DFT results

At the r2SCAN meta-GGA level, AuAlZn [P4/nmm] (3 + 3 superlattice) shows an energy of formation of -0.3 eV/atom.